Calculated properties

| Formula | Symmetry | Case | Theory | Heat of solution of Yb on Zr's site [eV] | Heat of solution of Yb on Zr's site at saturation [eV] | Change of volume by one atom of Yb on Zr's site [Å³] |
|---|---|---|---|---|---|---|
| Zr6Ga2C | P21/c | dilute Yb solute | DFT (r2SCAN) | 0.76 | 0.76 | 5.7 |